DFT results

InRu₃Sc₂ (Cmmm, No. 65), neutral missing Sc atom (v(Sc)), 24 atoms/cell | r2SCAN | mean radial shift ⟨Δr⟩ of the defect's first neighbours (negative if inward) -0.219 Å | largest displacement of a host atom 1.494 Å
GeBiSbTe4 (P2), neutral Sb-on-Ge antisite (6-fold site), 28-atom cell | r2SCAN | mean radial shift ⟨Δr⟩ of the defect's first neighbours (negative if inward) 0.044 Å | largest displacement of a host atom 0.211 Å